With r²SCAN, we obtain for Ru2NbTi [P4/mmm] a ρ of 9.465 g/cc, a mean nearest-neighbor separation of 2.669 Å, a cell length a of 3.080 Å, a cell length c of 6.340 Å and an avg. NN distance at the Nb site (8 neighbors) of 2.746 Å.
Calculations on CuRuMo2 [P4mm] with r2SCAN+D3(BJ) yield an enthalpy of formation of 0.22 eV/atom.